compound, space group, functional, formation enthalpy [eV per atom]
ScSbO3, Pnma, HSE06+D3, -2.44